* one Kr atom on free-standing monolayer h-BN with a triangular nine-atom hole (six B and three N) whose 9 rim atoms each carry one H: rev-vdW-DF2 on r2SCAN+rVV10 geometries (remark: r2SCAN+rVV10 missed its lab check on the few such cases measured; partly strain, at r2SCAN+rVV10's lattice constant) energy at the top of the permeation barrier, measured from the gas-phase level 0.168 eV, energy barrier E_b for crossing the membrane from the physisorption well 0.32 eV
* Ge (germanium) (Fd-3m, cubic), struck Ge lattice atom, bonded to 4 Ge, 144-atom cell at 0 K, kicked along [-1 0.19 0], 47° from pointing at a bonded neighbour, on a line that passes 1.5 Å from the Ge atom 4.5 Å ahead, one trajectory after a recoil of 20.6 eV: r2SCAN molecular dynamics kinetic energy of the primary knock-on atom at 663.52 fs 0.10 eV
* TaHCp adsorbed on N-terminated ε-TaN(10-11): r2SCAN+rVV10//rev-vdW-DF2 (remark: the same calculation in rev-vdW-DF2 missed its lab check) ΔE_f (vs. Ta(s), CH4(g), H2(g)) 3.53 eV
* Si (silicon), pair made of substitutional Pt and an interstitial O atom, charge -1, spin 1/2, about Cs symmetry, nucleus: Si with 4 Si at 2.36 to 2.37 Å, 5.92 Å from the atom with the most spin, mean of 2 alike: PBEsol on HSE06 geometries (remark: not a gapped ground state in this method; sensitive to the k-mesh) Voronoi atomic spin population ρ 0.023 electrons
* ZrO2 in the tetragonal P42/nmc structure with Sb replacing 6.25% of the cations, charge-balanced by vacancies on 1.56% of the O sites, stress-free, one quasi-random Zr30Sb2O63 cell: HSE06 on r2SCAN+rVV10 geometries (remark: the same calculation in r2SCAN+rVV10 missed its lab check) ΔE relative to the polar Pca2_1 phase 4.9 meV per formula unit
* clean (111)-oriented platinum surface, one impact of a neutral 6.8 eV Xe atom, incident at 30° from the normal, on a line that passes 1.34 Å from Pt at the top and 1.09 Å from Pt at the top, slab at 0 K, depths below the host's highest atom, negative above it: r2SCAN molecular dynamics (remark: one trajectory, not a mean) ΔE_pot at 122.4 fs 1.97 eV, ΔE_pot at 152.4 fs 2.26 eV, ΔE_pot at 210.3 fs 2.04 eV, ΔE_pot at 267.3 fs 1.84 eV, ΔE_pot at 296 fs 1.53 eV, ΔE_pot at 353.5 fs 1.32 eV
* atomic Ir adsorbed on Ir(111): r2SCAN+rVV10//rev-vdW-DF2 (remark: the same calculation in rev-vdW-DF2 missed its lab check) E_f vs. bulk Ir 1.93 eV
* Ru (P63/mmc), jump of one solute Nb atom into a neighboring Ru vacancy, 2.64 Å jump with fractional vector 0.33, 0.67, 0.5: RPBE + a wind-force scattering model (remark: the same calculation in r2SCAN missed its lab check; its sign is often wrong in transition metals) wind effective charge–resistivity product K for current along the hop direction (negative if the atom is pushed with the electrons) 114 μΩ·cm
* free pair of neutral sulfur atoms, lowest electronic state found: scalar-relativistic r2SCAN E_HOMO at R = 0.15 Å -3.67 eV, E_HOMO at R = 0.2 Å -2.45 eV, E_HOMO at R = 0.25 Å -6.13 eV, E_HOMO at R = 0.3 Å -8.62 eV, E_HOMO at R = 0.35 Å -8.98 eV, E_HOMO at R = 0.4 Å -7.36 eV
* low-density non-crystalline InGaZnO4 (mass density 5.24 g/cm³), In atom (bonded to 5 O; 3.60 Å from the defect) at an O vacancy holding two H (charge +2; as one H on metal and a hydroxyl; the missing O was bonded to 2 Ga and 1 Zn; nearest metals Ga at 1.9 Å, Ga at 1.9 Å, Zn at 2.6 Å, In at 3.6 Å and Ga at 3.8 Å): r²SCAN (remark: such values missed their lab check, which had only other elements; a learned potential made the glass) quadrupole coupling constant C_Q of ¹¹⁵In 195 MHz, quadrupole asymmetry parameter η 0.78
* SiOCH model surface of methylated a-SiO2 (2.8 Si-CH3/nm², 1.4 OH/nm²), NH3 adsorbed on a full inhibitor layer of (dimethylamino)trimethylsilane (bound by SiMe3(NMe2) + H* → SiC3H9* + C2H7N; 0.7 per nm²), 1.45 nm² cell, gas at 10 Pa: transition-state theory on ωB97M-V//r2SCAN+rVV10 (remark: r2SCAN+rVV10 missed its lab check on layers' densities and losses; one patch of a glass that a learned potential made; the slab may have a lower form) log10(θ) at adsorption-desorption equilibrium for the intact molecule, 250 °C, reactions ignored -6.9
* the reaction Ni(Me-amd)* → Ni* + Me-amd* on Al/Ni-terminated NiAl(110), Me-amd: N,N'-dimethylacetamidinate: RPBE//rev-vdW-DF2 (remark: the saddle has no imaginary mode on a rigid slab) activation energy from the adsorbed reactant 0.78 eV
* polar orthorhombic ZrO2 whose cation sites are 6.25% La and 6.25% Al, with 3.12% of the O sites vacant to compensate, stress-free, one quasi-random Zr28La2Al2O62 cell: r2SCAN+rVV10 (remark: the polar phase is strongly distorted) effective coordination number of O 3.1, mean interatomic distance from O to its bonded neighbors 2.117 Å
* bare Mo(110), reaction HfCl4 → HfCl3* + Cl* at a full inhibitor layer of acetic acid (bound by AcOH → C2H3O* + O* + ½ H2; 3.9 per nm²), less one molecule per cell,, 1.54 nm² cell: r2SCAN+rVV10 (remark: not checked against measurements; from a constrained structure, not a true saddle) TS energy relative to separated reactants -2.74 eV, ΔE_TS, inhibited minus uninhibited surface, each at its best site 0.44 eV
* gas-phase dissociative ionization e⁻ + Pt(MeCp)Me → Pt(MeCp) + CH3⁺ + 2 e⁻: PBE0-D3(BJ)//ωB97X-D3(BJ) (remark: not checked against measurements; a ground state's spin is unsure) thermochemical threshold E_th(0 K) 12.74 eV
* F/a-Al2O3 at 7.2 F atoms nm⁻², Al atom (bonded to 3 Cl, and to F of the surface) of intact adsorbed AlCl3, coverage 0.90 per nm²: PBEsol ΔSCF on r2SCAN+rVV10 geometries (remark: its lab check passed, but had no case like this; one small patch, and a learned potential made the glass; the surface is metastable, as it has a lower form; its calibration, in a metal, may not carry over; a bond of the surface opens) aluminum 2p3/2 ionisation energy referred to the adsorbate-free surface's vacuum level after calibration against a single measured line 81.43 eV